First-principles data

| Crystal | Space group | Case | Theory | D(E) averaged from about 0.4 eV below to about 0.4 eV above EF [states/eV per atom] |
|---|---|---|---|---|
| Hf₂CO | R3̄m | Ti-on-Hf substitution (Ti_Hf), 1 out of 14 | PBEsol | 0.284 |
| Cr3Si-type Ta₃Si | - | Bi-on-Si substitution (Bi_Si), dopant: Bi, 25% | SCAN | 0.705 |
| HfZr₃TiN₅ | R3m | - | LDA | 0.331 |
| Ti3Se2Te4 | P3m1 | - | optB88-vdW | 0.445 |